Computed values

compound; system; theory; remark; A_iso(⁶⁷Zn) [MHz]; smallest-magnitude principal component of the zinc-67 hyperfine interaction [MHz]; intermediate-magnitude ⁶⁷Zn A-tensor principal component [MHz]; ⁶⁷Zn HFC tensor principal value of greatest magnitude [MHz]
amorphous Ga-Zn mixed oxide with a molar Ga-to-Zn ratio of 1:5; "Zn atom (neighbours O at 1.91, 1.95 and 2.06 Å; nearest metal Zn at 2.55 Å; 2.67 Å from the defect) with the most spin in its sphere at an O vacancy holding one H (charge 0; as H on metal; the missing O was bonded to 1 Ga and 2 Zn; nearest metals Ga at 1.6 Å, Zn at 2.1 Å, Zn at 2.9 Å, Zn at 3.1 Å and Zn at 3.5 Å)"; DFT (r2SCAN); "not checked against measurements; a learned potential made the glass; the isotropic part lacks core polarization; this form is never the stable one in HSE06"; 331; 318; 320; 355
underdense amorphous InGaZnO4 of density 5.24 g/cm³; "Zn atom (neighbours O at 1.97, 1.98 and 1.99 Å; nearest metal Ga at 2.89 Å; 1.79 Å from the defect) at an O vacancy holding one H (charge 0; as H on metal; the missing O was bonded to 1 Ga and 2 Zn; nearest metals Ga at 1.7 Å, Zn at 1.8 Å, Zn at 1.8 Å, In at 3.1 Å and Zn at 3.5 Å)"; DFT (r2SCAN); "not checked against measurements; a learned potential made the glass; it may ionize in a larger cell; the isotropic part lacks core polarization; this form is never the stable one in HSE06"; 288; 279; 281; 304
amorphous Ga-Zn oxide (Ga:Zn = 1:1); "Zn atom (neighbours O at 1.93, 1.95, 1.98 and 2.11 Å; H at 2.21 Å; nearest metal Ga at 2.98 Å; 2.21 Å from the defect) at interstitial H (charge 0; as H on metal; nearest metals Zn at 1.8 Å, Zn at 1.9 Å, Zn at 2.2 Å, Zn at 2.6 Å and Zn at 2.8 Å)"; LAK on r2SCAN geometries; "a learned potential made the glass; the structure isn't a minimum in HSE06; the isotropic part lacks core polarization; this form is never the stable one in HSE06"; -15.5; -12.4; -16.1; -18.0
amorphous oxide with a metal composition of In:Ga:Zn = 1:3:2; "Zn atom (neighbours O at 1.91, 1.94, 1.97 and 2.07 Å; nearest metal Zn at 2.81 Å; 4.31 Å from the defect) at an O vacancy (charge +1; the missing O was bonded to 2 Ga and 1 Zn; nearest metals Ga at 1.7 Å, Zn at 2.9 Å, Ga at 3.0 Å, Ga at 3.1 Å and Ga at 3.3 Å)"; HSE06 on r2SCAN geometries; "not checked against measurements; a learned potential made the glass; the isotropic part lacks core polarization; this form is never the stable one in HSE06"; 10.7; 10.1; 10.3; 11.7
amorphous Ga-Zn oxide (Ga:Zn = 2:1); "Zn atom (neighbours O at 1.90, 1.94, 1.99 and 2.03 Å; nearest metal Ga at 3.04 Å; 2.77 Å from the defect) at interstitial H (charge 0; as H on metal; nearest metals Zn at 1.7 Å, Zn at 2.8 Å, Ga at 3.2 Å, Ga at 3.3 Å and Ga at 3.4 Å)"; LAK on r2SCAN geometries; "a learned potential made the glass; the isotropic part lacks core polarization; this form is never the stable one in HSE06"; -11.9; -11.3; -11.6; -12.8
amorphous Ga-Zn mixed oxide with a molar Ga-to-Zn ratio of 1:2; "Zn atom (neighbours O at 1.94, 1.95, 2.01 and 2.09 Å; nearest metal Zn at 2.85 Å; 4.9 Å from the defect) at an O vacancy (charge +1; the missing O was bonded to 1 Ga and 2 Zn; nearest metals Ga at 1.9 Å, Zn at 2.2 Å, Zn at 2.3 Å, Zn at 3.3 Å and Zn at 3.4 Å)"; HSE06 on r2SCAN geometries; "not checked against measurements; a learned potential made the glass; the isotropic part lacks core polarization; this form is never the stable one in HSE06"; 13.9; 13.2; 13.4; 15.2
amorphous oxide with a metal composition of In:Ga:Zn = 1:3:6; "Zn atom (neighbours O at 1.94, 2.00 and 2.03 Å; nearest metal Zn at 2.84 Å; 1.81 Å from the defect) with the most spin in its sphere at an O vacancy (charge +1; the missing O was bonded to 4 Zn; nearest metals Zn at 1.8 Å, Zn at 2.1 Å, Zn at 2.7 Å, Zn at 2.8 Å and Ga at 3.5 Å)"; HSE06 on r2SCAN geometries; "not checked against measurements; a learned potential made the glass; the isotropic part lacks core polarization; this form is never the stable one in HSE06"; 375; 364; 365; 396
amorphous In-Zn mixed oxide with a molar In-to-Zn ratio of 1:5; "Zn atom (neighbours O at 1.93, 1.93 and 2.02 Å; nearest metal Zn at 2.74 Å; 1.94 Å from the defect) at an O vacancy (charge +1; the missing O was bonded to 4 Zn; nearest metals Zn at 1.9 Å, Zn at 1.9 Å, Zn at 2.0 Å, Zn at 2.1 Å and Zn at 3.5 Å)"; HSE06 on r2SCAN geometries; "not checked against measurements; a learned potential made the glass; it may ionize in a larger cell; the isotropic part lacks core polarization; this form is never the stable one in HSE06"; 157; 147; 150; 173
amorphous In-Ga-Zn oxide (In:Ga:Zn = 1:1:4); "Zn atom (neighbours O at 1.97, 1.99, 2.00 and 2.02 Å; nearest metal Zn at 2.80 Å; 4.6 Å from the defect) at an O vacancy (charge +1; the missing O was bonded to 1 Ga and 2 Zn; nearest metals Ga at 1.7 Å, Zn at 1.9 Å, Zn at 2.8 Å, Ga at 3.3 Å and Zn at 3.4 Å)"; LAK on r2SCAN geometries; "not checked against measurements; a learned potential made the glass; the isotropic part lacks core polarization; this form is never the stable one in HSE06"; 4.8; 4.3; 4.5; 5.5
amorphous In-Ga-Zn oxide (In:Ga:Zn = 1:1:2); "Zn atom (neighbours O at 1.87, 1.90 and 1.93 Å; nearest metal Ga at 2.86 Å; 1.94 Å from the defect) at an O vacancy (charge +1; the missing O was bonded to 2 In and 2 Zn; nearest metals Zn at 1.9 Å, In at 2.0 Å, In at 2.5 Å, Zn at 3.0 Å and Ga at 3.4 Å)"; LAK on r2SCAN geometries; "not checked against measurements; a learned potential made the glass; the isotropic part lacks core polarization; this form is never the stable one in HSE06"; 16.1; 8.7; 10.5; 29.2
amorphous In-Zn mixed oxide with a molar In-to-Zn ratio of 1:3; "Zn atom (neighbours O at 1.94, 1.96 and 1.97 Å; nearest metal Zn at 2.69 Å; 2.0 Å from the defect) at an O vacancy (charge +1; the missing O was bonded to 4 Zn; nearest metals Zn at 1.7 Å, Zn at 2.0 Å, Zn at 2.4 Å, Zn at 2.5 Å and Zn at 3.4 Å)"; HSE06 on r2SCAN geometries; "not checked against measurements; a learned potential made the glass; the isotropic part lacks core polarization; this form is never the stable one in HSE06"; 177; 166; 169; 194
amorphous Ga-Zn mixed oxide with a molar Ga-to-Zn ratio of 5:1; "Zn atom (neighbours O at 1.96, 1.96, 2.00 and 2.12 Å; H at 1.93 Å; nearest metal Ga at 2.83 Å; 1.93 Å from the defect) at interstitial H (charge 0; as H on metal; nearest metals Zn at 1.9 Å, Ga at 2.2 Å, Ga at 2.8 Å, Ga at 2.9 Å and Ga at 3.0 Å)"; HSE06 on r2SCAN geometries; "a learned potential made the glass; the isotropic part lacks core polarization; this form is never the stable one in HSE06"; -32.0; -24.2; -32.8; -39.1